Simulation summary

compound, method, remark, barrier for exchange with a surface atom [eV]
a single W adatom on Cu(100) with Co in a quarter of its top layer, RPBE, "not checked against measurements; the adatom is metastable, as it's lower once it enters or rearranges the surface; probably depends on the cell's size; functionals disagree on its spin; the added element's arrangement is assumed", 0.443
single W adatom on a single pseudomorphic layer of Au on Ru(0001), r²SCAN+rVV10, "not checked against measurements; the adatom is metastable, as it's lower once it enters or rearranges the surface; a lower route may have been missed; functionals disagree on its spin; the added element's arrangement is assumed", 0.412